DFT results

Task: estimate the harmonic transition-state theory on RPBE//rev-vdW-DF2 result for the reaction AlH3(N(CH3)3)* → AlH2(N(CH3)3)* + H* on Mo(110) precovered with 2.3 acac per nm² (1.75 nm² cell, acac: acetylacetonate) (remark: it may split as it lands; the layer has a lower arrangement that the search missed; may be too fast, as any rise to the separated fragments isn't counted).
Answer: log10 of the forward rate constant in s⁻¹ at 200 °C 13.0, log10 of the forward rate constant in s⁻¹ at 300 °C 13.1 and log10 of the forward rate constant in s⁻¹ at 400 °C 13.1

Task: estimate the harmonic transition-state theory on optB88-vdW//rev-vdW-DF2 result for the step Al(N(CH3)2)* → Al* + N(CH3)2* on the (110) face of RuAl, Al/Ru-terminated (remark: the same calculation in rev-vdW-DF2 missed its lab check on barriers).
Answer: log10 of the forward rate constant in s⁻¹ at 200 °C 3.0, log10 of the forward rate constant in s⁻¹ at 300 °C 4.4, log10 of the forward rate constant in s⁻¹ at 400 °C 5.4 and base-10 logarithm of the per-site reverse rate constant in s⁻¹ at 300 °C and unit coverages 9.1

Q: What does harmonic transition-state theory on RPBE//rev-vdW-DF2 give for the reaction O2* → 2 O* on Ir(211) precovered with 1.6 (Cp) per nm² (1.82 nm² cell)?
A: The log10 of the forward rate constant in s⁻¹ at 200 °C is 12.9, the log10 of the forward rate constant in s⁻¹ at 300 °C is 12.9, the log10 of the forward rate constant in s⁻¹ at 400 °C is 12.9 and the base-10 logarithm of the per-site reverse rate constant in s⁻¹ at 300 °C and unit coverages is -8.8.

Q: What does harmonic transition-state theory on rev-vdW-DF2 give for the reaction RhCl3* + B* → RhCl2* + BCl* on Rh(111) precovered with 23.8 B per nm² (cell cross-section 1.01 nm^2) (remark: this method missed its lab check on clean surfaces' barriers; the surface itself rearranges; the layer rearranges into a lower form than its reference; an adsorbed state may be short-lived; it may split as it lands; the layer has a lower arrangement that the search missed; the barrier may be too high, as the path starts above the reactants' lowest state; may be too fast, as any rise to the separated fragments isn't counted)?
A: The common logarithm of the rate constant of the forward reaction in s⁻¹ per site, at 200 °C and unit coverages is -2.1, the common logarithm of the rate constant of the forward reaction in s⁻¹ per site, at 300 °C and unit coverages is 0.4 and the common logarithm of the rate constant of the forward reaction in s⁻¹ per site, at 400 °C and unit coverages is 2.2.

Q: What does harmonic transition-state theory on optB88-vdW//rev-vdW-DF2 give for the reaction HfCl* → Hf* + Cl* on Hf/N-terminated HfN(100) (remark: the same calculation in rev-vdW-DF2 missed its lab check on barriers)?
A: The log10 of the forward rate constant in s⁻¹ at 200 °C is 4.8, the log10 of the forward rate constant in s⁻¹ at 300 °C is 6.2, the log10 of the forward rate constant in s⁻¹ at 400 °C is 7.1 and the base-10 logarithm of the per-site reverse rate constant in s⁻¹ at 300 °C and unit coverages is 10.3.

Q: What does harmonic transition-state theory on optB88-vdW//rev-vdW-DF2 give for the elementary step *SiHBr2 → *SiBr2 + *H over Sc/Si-terminated ScSi(010) (lattice parameters ordered c < a < b) (remark: the same calculation in rev-vdW-DF2 missed its lab check on barriers; an adsorbate has partly split; only an estimate, as no saddle converged)?
A: The log10 of the forward rate constant in s⁻¹ at 200 °C is 12.4, the log10 of the forward rate constant in s⁻¹ at 300 °C is 12.6 and the log10 of the forward rate constant in s⁻¹ at 400 °C is 12.8.

Task: estimate the harmonic transition-state theory on optB88-vdW//rev-vdW-DF2 result for AlI3(ad) → AlI2(ad) + I(ad) on Al/Sc-terminated Al3Sc(111) precovered with 16.4 × 10¹⁴ Al atoms/cm² (cell cross-section 1.16 nm^2) (remark: the same calculation in rev-vdW-DF2 missed its lab check on clean surfaces' barriers; the surface itself rearranges; the layer rearranges into a lower form than its reference; an adsorbed state may be short-lived; counts from the reactant's rearranged layer; may be too fast, as any rise to the separated fragments isn't counted).
Answer: log10 of the forward rate constant in s⁻¹ at 200 °C 12.6, log10 of the forward rate constant in s⁻¹ at 300 °C 12.5 and log10 of the forward rate constant in s⁻¹ at 400 °C 12.5

Q: What does harmonic transition-state theory on r2SCAN+rVV10//rev-vdW-DF2 give for HCOOH* → COOH* + H* on Ru(0001) precovered with 2.9 CH2CHCH2/nm² (cell cross-section 1.02 nm^2) (remark: the same calculation in rev-vdW-DF2 missed its lab check on clean surfaces' barriers)?
A: The log10 of the forward rate constant in s⁻¹ at 200 °C is 12.4, the log10 of the forward rate constant in s⁻¹ at 300 °C is 12.5, the log10 of the forward rate constant in s⁻¹ at 400 °C is 12.5 and the base-10 logarithm of the per-site reverse rate constant in s⁻¹ at 300 °C and unit coverages is 3.4.

Task: estimate the harmonic transition-state theory on optB88-vdW//rev-vdW-DF2 result for the reaction Al(CH3)2Cl2* → Al(CH3)Cl2* + CH3* on Al-terminated NiAl(100) (remark: the same calculation in rev-vdW-DF2 missed its lab check on barriers; the barrier may be too low, as DFT didn't follow the whole path).
Answer: log10 of the forward rate constant in s⁻¹ at 200 °C 8.2, log10 of the forward rate constant in s⁻¹ at 300 °C 8.5, log10 of the forward rate constant in s⁻¹ at 400 °C 8.7 and base-10 logarithm of the per-site reverse rate constant in s⁻¹ at 300 °C and unit coverages -0.1

Task: estimate the harmonic transition-state theory on rev-vdW-DF2 result for the reaction Cu(P(CH3)3)(Cp)* → Cu(cyclo[CCHCHCHCH])(P(CH3)3)* + H* on Al-terminated θ-CuAl2(001) precovered with 3.3 (Cp) per nm² (cell cross-section 1.83 nm^2) (remark: this method missed its lab check on clean surfaces' barriers; the surface itself rearranges; the layer rearranges into a higher form than its reference, and a lower one may exist; the search may have missed a lower arrangement of the layer; may be too fast, as any rise to the separated fragments isn't counted).
Answer: log10 of the forward rate constant in s⁻¹ at 200 °C 2.4, log10 of the forward rate constant in s⁻¹ at 300 °C 3.9 and log10 of the forward rate constant in s⁻¹ at 400 °C 5.0

Task: estimate the harmonic transition-state theory on rev-vdW-DF2 result for F transfer to the surface (MoF5* → MoF4* + F*) on the Si-terminated (112) slab of tetragonal MoSi2 with a preadsorbed Cl layer of 6.5 atoms nm⁻² (cell cross-section 1.24 nm^2) (remark: this method missed its lab check on clean surfaces' barriers; the surface itself rearranges; the layer rearranges into a higher form than its reference, and a lower one may exist; may include a further rebuilding of the surface; may be too fast, as any rise to the separated fragments isn't counted).
Answer: log10 of the forward rate constant in s⁻¹ at 200 °C 6.1, log10 of the forward rate constant in s⁻¹ at 300 °C 7.0, log10 of the forward rate constant in s⁻¹ at 400 °C 7.6 and log10 of the reactive uptake coefficient at 300 °C, excluding site blocking by the layer -0.6

Q: What does harmonic transition-state theory on optB88-vdW//rev-vdW-DF2 give for the reaction Ni(CH2CHCH2)(Cp)* → Ni(Cp)* + CH2CHCH2* on Ni/Si-terminated NiSi(111) precovered with 2.6 N(CH3)2 per nm² (cell cross-section 1.16 nm^2) (remark: the same calculation in rev-vdW-DF2 missed its lab check on clean surfaces' barriers; the layer rearranges into a higher form than its reference, and a lower one may exist; the barrier may be too high, as the path starts above the reactants' lowest state; may be too fast, as any rise to the separated fragments isn't counted)?
A: The log10 of the forward rate constant in s⁻¹ at 200 °C is 4.5, the log10 of the forward rate constant in s⁻¹ at 300 °C is 6.0 and the log10 of the forward rate constant in s⁻¹ at 400 °C is 7.2.

Task: estimate the harmonic transition-state theory on r2SCAN+rVV10//rev-vdW-DF2 result for the reaction Zr(C2H5)I3* → ZrI3* + C2H5* on Al-terminated D023-ZrAl3(110) (remark: the same calculation in rev-vdW-DF2 missed its lab check on barriers).
Answer: log10 of the forward rate constant in s⁻¹ at 200 °C 5.6, log10 of the forward rate constant in s⁻¹ at 300 °C 6.9, log10 of the forward rate constant in s⁻¹ at 400 °C 7.9 and base-10 logarithm of the per-site reverse rate constant in s⁻¹ at 300 °C and unit coverages 8.3

Task: estimate the harmonic transition-state theory on rev-vdW-DF2 result for the reaction Ti(CH3)Cl3* → Ti(CH2)Cl3* + H* on Si-terminated C54-TiSi2(111) precovered with 8.8 Si per nm² (1.36 nm² cell) (remark: this method missed its lab check on clean surfaces' barriers; only an estimate, as no saddle converged; may be too fast, as any rise to the separated fragments isn't counted).
Answer: log10 of the forward rate constant in s⁻¹ at 200 °C 3.2, log10 of the forward rate constant in s⁻¹ at 300 °C 4.7, log10 of the forward rate constant in s⁻¹ at 400 °C 5.7 and log10 of the reactive uptake coefficient per gas-surface collision at T = 300 °C -8.1